Calculated properties

SrAg2Al3(10-10) slab in P6/mmm, Ag-terminated, with 2 Al beneath and, on the other side, SrAl-terminated, with Ag beneath by r²SCAN → avg. surface energy γs 0.93 J m-2, isotropic part of the mean tensile surface stress 0.8 N/m
Ba3Sc2O7(103) slab in I4/mmm, O-terminated, with Ba and ScO beneath and, on the other side, O-terminated, with ScO beneath by r²SCAN → avg. surface energy γs 0.94 J m-2, isotropic part of the mean tensile surface stress 0.0 N/m
beta-W-type Nb3In(100) slab, Nb-terminated, with Nb2In beneath and, on the other side, Nb2In-terminated, with Nb beneath by r²SCAN → avg. surface energy γs 2.02 J m-2, isotropic part of the mean tensile surface stress 2.5 N/m
Y2MnCoSi2C(001) slab in Cm, YSi-terminated, with Co beneath and, on the other side, YSi-terminated, with Mn beneath by r²SCAN → avg. surface energy γs 1.32 J m-2, isotropic part of the mean tensile surface stress 1.6 N/m